DFT results

## zincblende GaP(110) slab, 11.7 Å film
r2SCAN results
electron affinity χ: 4.2 eV
measured: electron affinity 3.45 eV (single crystal, (110) face, cleaved surface, approximate preliminary value, photoemission)

## Si3 Sn1(11-20) slab (R3m, rhombohedral), 4.0 Å film, hydrogen-capped
HSE06@PBE results
computed band gap: 2.7 eV